Computed values

[GFN1-xTB (tight binding)] 6H-SiC, initial space group P63mc: energy relative to the R3m structure = -0.89 meV/atom